{"compound": "Ba₃Sb₂P", "space_group": "P6̄2m", "method": "r²SCAN+rVV10 and r²SCAN", "remark": "signs depend on the cell's orientation", "piezoelectric constant e11 [C/m²]": 0.02}
{"compound": "Cu2B2SeS3", "space_group": "C2", "method": "r2SCAN", "remark": "signs depend on the cell's orientation", "piezoelectric constant e34 [C/m²]": 0.09, "piezoelectric constant e36 [C/m²]": 0.01}
{"compound": "WMo₃Se₂S₆", "space_group": "P3m1", "method": "r²SCAN+rVV10 and r²SCAN", "remark": "signs depend on the cell's orientation", "piezoelectric constant e15 [C/m²]": 0.00, "piezoelectric constant e22 [C/m²]": 0.05, "piezoelectric constant e31 [C/m²]": 0.00, "piezoelectric constant e33 [C/m²]": 0.00}
{"compound": "SnBSe₃", "space_group": "P1", "method": "r²SCAN+rVV10 and r²SCAN", "remark": "signs depend on the cell's orientation", "piezoelectric constant e31 [C/m²]": 0.54, "piezoelectric constant e32 [C/m²]": -0.09, "piezoelectric constant e33 [C/m²]": 0.20, "piezoelectric constant e34 [C/m²]": 0.01, "piezoelectric constant e35 [C/m²]": 0.58, "piezoelectric constant e36 [C/m²]": -0.18}
{"compound": "Sm3TaO7", "space_group": "C2221", "method": "r2SCAN", "remark": "signs depend on the cell's orientation", "piezoelectric constant e14 [C/m²]": -0.17, "piezoelectric constant e25 [C/m²]": 0.05, "piezoelectric constant e36 [C/m²]": -0.24}
{"compound": "Zn₂In₂O₅", "space_group": "R3m", "method": "r2SCAN", "remark": "signs depend on the cell's orientation", "piezoelectric constant e15 [C/m²]": -0.01, "piezoelectric constant e22 [C/m²]": -0.13, "piezoelectric constant e31 [C/m²]": -0.03, "piezoelectric constant e33 [C/m²]": 0.15}
{"compound": "LiNbO3-type magnesium titanate", "space_group": "R3c", "method": "r2SCAN", "remark": "signs depend on the cell's orientation", "piezoelectric constant e15 [C/m²]": 2.28, "piezoelectric constant e22 [C/m²]": 0.90, "piezoelectric constant e31 [C/m²]": 0.55, "piezoelectric constant e33 [C/m²]": 2.03}
{"compound": "Zn₃MnO₄", "space_group": "Pmn2₁", "method": "r²SCAN+U and HSE06", "remark": "signs depend on the cell's orientation", "piezoelectric constant e15 [C/m²]": 0.49, "piezoelectric constant e24 [C/m²]": 0.49, "piezoelectric constant e31 [C/m²]": 0.62, "piezoelectric constant e32 [C/m²]": 0.63, "piezoelectric constant e33 [C/m²]": -1.26}
{"compound": "Mg₃Se₂S", "space_group": "Cc", "method": "r²SCAN+rVV10 and r²SCAN", "remark": "signs depend on the cell's orientation", "piezoelectric constant e11 [C/m²]": 0.22, "piezoelectric constant e12 [C/m²]": -0.22, "piezoelectric constant e13 [C/m²]": 0.00, "piezoelectric constant e15 [C/m²]": 0.16, "piezoelectric constant e24 [C/m²]": 0.16, "piezoelectric constant e26 [C/m²]": -0.22}
{"compound": "In₂(BF₄)F", "space_group": "Cm", "method": "r²SCAN+rVV10 and r²SCAN", "remark": "signs depend on the cell's orientation", "piezoelectric constant e11 [C/m²]": 0.06, "piezoelectric constant e12 [C/m²]": -0.01, "piezoelectric constant e13 [C/m²]": 0.50, "piezoelectric constant e15 [C/m²]": 0.00, "piezoelectric constant e24 [C/m²]": 0.22, "piezoelectric constant e26 [C/m²]": 0.02}
{"compound": "Ba₂Se₃S", "space_group": "P1", "method": "r²SCAN+rVV10 and r²SCAN", "remark": "signs depend on the cell's orientation", "piezoelectric constant e21 [C/m²]": 0.01, "piezoelectric constant e22 [C/m²]": 0.07, "piezoelectric constant e23 [C/m²]": 0.01, "piezoelectric constant e24 [C/m²]": 0.02, "piezoelectric constant e25 [C/m²]": 0.03, "piezoelectric constant e26 [C/m²]": -0.03}
{"compound": "Ag₂ZnIn₂S₅", "space_group": "Cm", "method": "r2SCAN", "remark": "signs depend on the cell's orientation", "piezoelectric constant e11 [C/m²]": 0.21, "piezoelectric constant e12 [C/m²]": -0.02, "piezoelectric constant e13 [C/m²]": -0.12, "piezoelectric constant e15 [C/m²]": -0.24, "piezoelectric constant e24 [C/m²]": 0.22, "piezoelectric constant e26 [C/m²]": -0.04}
{"compound": "Ag₅AuF₈", "space_group": "I4̄", "method": "r2SCAN", "remark": "signs depend on the cell's orientation", "piezoelectric constant e14 [C/m²]": -0.04, "piezoelectric constant e15 [C/m²]": -0.17, "piezoelectric constant e31 [C/m²]": -0.11, "piezoelectric constant e36 [C/m²]": -0.20}
{"compound": "MgSnN2", "space_group": "Pna21", "method": "r2SCAN", "remark": "signs depend on the cell's orientation", "piezoelectric constant e15 [C/m²]": -0.39, "piezoelectric constant e24 [C/m²]": -0.34, "piezoelectric constant e31 [C/m²]": -0.53, "piezoelectric constant e32 [C/m²]": -0.58, "piezoelectric constant e33 [C/m²]": 1.31}
{"compound": "GaAlN₂", "space_group": "P3m1", "method": "r2SCAN", "remark": "signs depend on the cell's orientation", "piezoelectric constant e15 [C/m²]": -0.31, "piezoelectric constant e22 [C/m²]": 0.05, "piezoelectric constant e31 [C/m²]": -0.49, "piezoelectric constant e33 [C/m²]": 1.03}
{"compound": "Ag₂ScAlTe₄", "space_group": "I4̄", "method": "r²SCAN+rVV10 and r²SCAN", "remark": "signs depend on the cell's orientation", "piezoelectric constant e14 [C/m²]": 0.06, "piezoelectric constant e15 [C/m²]": -0.04, "piezoelectric constant e31 [C/m²]": -0.06, "piezoelectric constant e36 [C/m²]": -0.03}
{"compound": "La₃Si₆N₁₁", "space_group": "P4bm", "method": "r2SCAN", "remark": "signs depend on the cell's orientation", "piezoelectric constant e15 [C/m²]": -0.54, "piezoelectric constant e31 [C/m²]": -0.30, "piezoelectric constant e33 [C/m²]": -1.69}
{"compound": "LaNb₃O₉", "space_group": "C2", "method": "r2SCAN", "remark": "signs depend on the cell's orientation", "piezoelectric constant e34 [C/m²]": 6.60, "piezoelectric constant e36 [C/m²]": 0.14}
{"compound": "Cu2ZnSiSe2S2", "space_group": "C2", "method": "r2SCAN", "remark": "signs depend on the cell's orientation", "piezoelectric constant e34 [C/m²]": -0.06, "piezoelectric constant e36 [C/m²]": -0.05}
{"compound": "GaPSe3S", "space_group": "P1", "method": "r²SCAN+rVV10 and r²SCAN", "remark": "signs depend on the cell's orientation", "piezoelectric constant e11 [C/m²]": -0.06, "piezoelectric constant e12 [C/m²]": -0.05, "piezoelectric constant e13 [C/m²]": -0.03, "piezoelectric constant e14 [C/m²]": -0.05, "piezoelectric constant e15 [C/m²]": 0.07, "piezoelectric constant e16 [C/m²]": -0.02}
{"compound": "LaZnFeSnO₆", "space_group": "Pc", "method": "r²SCAN+U and HSE06", "remark": "signs depend on the cell's orientation", "piezoelectric constant e31 [C/m²]": 0.06, "piezoelectric constant e32 [C/m²]": 0.26, "piezoelectric constant e33 [C/m²]": 0.20, "piezoelectric constant e35 [C/m²]": -0.03}
{"compound": "MgCdO₂", "space_group": "Cm", "method": "r2SCAN", "remark": "signs depend on the cell's orientation", "piezoelectric constant e31 [C/m²]": -0.29, "piezoelectric constant e32 [C/m²]": 0.72, "piezoelectric constant e33 [C/m²]": -0.31, "piezoelectric constant e35 [C/m²]": 0.50}
{"compound": "YNbRh₂Bi₂", "space_group": "Pmn2₁", "method": "r2SCAN", "remark": "signs depend on the cell's orientation", "piezoelectric constant e15 [C/m²]": 0.48, "piezoelectric constant e24 [C/m²]": -0.30, "piezoelectric constant e31 [C/m²]": 0.62, "piezoelectric constant e32 [C/m²]": -0.23, "piezoelectric constant e33 [C/m²]": 0.21}
{"compound": "PbZrO4", "space_group": "I41md", "method": "r2SCAN", "remark": "signs depend on the cell's orientation", "piezoelectric constant e15 [C/m²]": -0.14, "piezoelectric constant e31 [C/m²]": -0.01, "piezoelectric constant e33 [C/m²]": -0.39}
{"compound": "CuAlSeS", "space_group": "I2₁2₁2₁", "method": "r2SCAN", "remark": "signs depend on the cell's orientation", "piezoelectric constant e14 [C/m²]": -0.08, "piezoelectric constant e25 [C/m²]": -0.09, "piezoelectric constant e36 [C/m²]": -0.08}
{"compound": "Be2Sn2AsP3", "space_group": "C2", "method": "r2SCAN", "remark": "signs depend on the cell's orientation", "piezoelectric constant e34 [C/m²]": -0.04, "piezoelectric constant e36 [C/m²]": -0.05}
{"compound": "KTbGeS₄", "space_group": "P2₁", "method": "r²SCAN+rVV10 and r²SCAN", "remark": "signs depend on the cell's orientation", "piezoelectric constant e14 [C/m²]": -0.01, "piezoelectric constant e16 [C/m²]": -0.07, "piezoelectric constant e21 [C/m²]": 0.13, "piezoelectric constant e22 [C/m²]": 0.29, "piezoelectric constant e23 [C/m²]": -0.12, "piezoelectric constant e25 [C/m²]": 0.00}
{"compound": "ZnBeGe2N4", "space_group": "I-4", "method": "r2SCAN", "remark": "signs depend on the cell's orientation", "piezoelectric constant e14 [C/m²]": -0.10, "piezoelectric constant e15 [C/m²]": 0.11, "piezoelectric constant e31 [C/m²]": 0.07, "piezoelectric constant e36 [C/m²]": -0.18}
{"compound": "LaScGe₂O₇", "space_group": "C2", "method": "r2SCAN", "remark": "signs depend on the cell's orientation", "piezoelectric constant e14 [C/m²]": 0.33, "piezoelectric constant e16 [C/m²]": 0.17, "piezoelectric constant e21 [C/m²]": -0.20, "piezoelectric constant e22 [C/m²]": -0.50, "piezoelectric constant e23 [C/m²]": -0.49, "piezoelectric constant e25 [C/m²]": 0.13}
{"compound": "GeP₂S₆", "space_group": "R3", "method": "r²SCAN+rVV10 and r²SCAN", "remark": "signs depend on the cell's orientation", "piezoelectric constant e11 [C/m²]": 0.01, "piezoelectric constant e14 [C/m²]": -0.04, "piezoelectric constant e15 [C/m²]": 0.03, "piezoelectric constant e22 [C/m²]": -0.28, "piezoelectric constant e31 [C/m²]": -0.02, "piezoelectric constant e33 [C/m²]": 0.05}
{"compound": "C₁₂H₆N₄O₂Zn", "space_group": "Pc", "method": "r²SCAN+rVV10 and r²SCAN", "remark": "signs depend on the cell's orientation", "piezoelectric constant e11 [C/m²]": 0.10, "piezoelectric constant e12 [C/m²]": -0.15, "piezoelectric constant e13 [C/m²]": -0.04, "piezoelectric constant e15 [C/m²]": 0.04, "piezoelectric constant e24 [C/m²]": 0.01, "piezoelectric constant e26 [C/m²]": -0.09}
{"compound": "SrBi₄Si₃O₁₃", "space_group": "P6₃", "method": "r2SCAN", "remark": "signs depend on the cell's orientation", "piezoelectric constant e14 [C/m²]": 0.34, "piezoelectric constant e15 [C/m²]": 0.15, "piezoelectric constant e31 [C/m²]": 0.38, "piezoelectric constant e33 [C/m²]": 1.57}